beta′-diarsenic tritelluride (P21/m, no. 11); r2SCAN+D4 with independent particles and HSE06's gap, where absorption reaches 1 per μm (remark: by direct transitions alone, 0.12 eV above the indirect gap); photon energy at which absorption reaches 1 per μm: 0.81 eV
Pd6Ag3Sn (P2/m, no. 10), temperature: 300; Boltzmann equation in r2SCAN; mean width of the phonons, as a share of their frequency, in r2SCAN at 300 K: 2.7 %; share of the lattice thermal conductivity that is tunnelling between modes in r2SCAN at 300 K: 13.96 %
Ti3NbAl2 (P-3m1, no. 164); DFT (r2SCAN) (remark: the magnetic order is undecided); largest atomic moment: 0.08 μB; magnetisation: 0.01 T; size of the spin polarisation at Fermi level: 9 %; lead of parallel spins over the best other order: 0.0 meV per magnetic atom
SbP (antimony monophosphide) (R3m, no. 160); r2SCAN+D4; bulk modulus: 50 GPa
ThFe2Ge2 (I4/mmm, no. 139); r2SCAN, with independent particles; film's extinction coefficient k at 365 nm: 2.26; film's refractive index n at 365 nm: 2.72
ScO2 (scandium dioxide) (C2/m, no. 12); DD-RSH-CAM; calculated excess of the least direct gap over the band gap by DD-RSH-CAM: 0.16 eV
WSeCl3 (C2/m, no. 12); hybrid DFT (HSE06); calculated least direct gap: 2.46 eV; density: 4.13 g/cm³; energy above competing phases: -5 meV/atom
ordered CuGaTe0.5Se1.5 (C2, no. 5); Boltzmann equation in r2SCAN+rVV10; share of the lattice thermal conductivity that is tunnelling between modes in r2SCAN with dispersion forces at 300 K: 1.33 %; ratio of the best direction's lattice thermal conductivity to the worst's at 300 K by the Boltzmann equation in r2SCAN: 1.16; lattice thermal conductivity in its worst direction at 300 K by the Boltzmann equation in r2SCAN: 7.06 W/(m K); mean width of the phonons, as a share of their frequency, in r2SCAN with dispersion forces at 300 K: 1.7 %; mean lattice thermal conductivity at 300 K by the Boltzmann equation in r2SCAN: 7.74 W/(m K)
CaMg4Au2 (P42/mnm, no. 136); r2SCAN, from the Fermi surface; mean plasma frequency: 5.00 eV
Dy9Al5S21 (R3, no. 146); DFT (r2SCAN); formation energy: -2.00 eV/atom
CaZn7O8 (P3m1, no. 156); hybrid DFT (HSE06); calculated band gap: 2.80 eV
SrB4O7 (strontium tetraborate) (Pmn21, no. 31), temperature: 300, grain: 20, mass of: Sr, mass: 16.0; Boltzmann equation in the hybrid HSE06, with Sr's mass set to 16; share of the lattice thermal conductivity that is tunnelling between modes at 300 K by the Boltzmann equation in HSE06, with one element's mass changed: 2.08 %; share of the heat-carrying phonons' scattering that is by four-phonon collisions at 300 K by the Boltzmann equation in HSE06, with one element's mass changed: 4.7 %; free path beyond which half of the heat is carried at 300 K by the Boltzmann equation in HSE06, with one element's mass changed: 61.1 nm; lattice thermal conductivity along a at 300 K by the Boltzmann equation in HSE06, with one element's mass changed: 17.84 W/(m K); lattice thermal conductivity along b at 300 K by the Boltzmann equation in HSE06, with one element's mass changed: 23.19 W/(m K); lattice thermal conductivity along c at 300 K by the Boltzmann equation in HSE06, with one element's mass changed: 24.98 W/(m K)
ZrNbHgC (P63mc, no. 186), (0001) face; DFT (r2SCAN); surface energy: 1.49 J/m2
B2 TiTc, (100) face; DFT (r2SCAN); surface energy: 2.77 J/m2
BaCdO2 (Pnma, no. 62), (001) face; r2SCAN+rVV10; surface energy: 1.11 J/m2
Ca3Tm2Ge3O12 garnet; DFT (r2SCAN); electronic permittivity by r2SCAN: 3.38